According to HSE06 hybrid DFT, Cs3NpSe8Y3 (space group R-3m) has a calculated smallest direct gap of 2.38 eV.
According to HSE06 hybrid DFT, KCu2InCl8 (space group P-1) has a calculated smallest direct gap of 2.91 eV.
According to GW (G0W0@r2SCAN), CdMg5S6 (space group C2/m) has a calculated smallest direct gap of 3.77 eV, a quasiparticle renormalization factor Z at the VBM of 0.78, a Z(CBM) of 0.81, a calculated electronic band gap E_g with SOC included of 3.74 eV and a calculated direct gap E_g,dir with spin-orbit coupling included of 3.77 eV.
According to HSE06 hybrid DFT, Cd2PRb2Sb (space group P-6m2) has a calculated smallest direct gap of 0.09 eV and a calculated electronic band gap E_g with SOC included of 0.00 eV.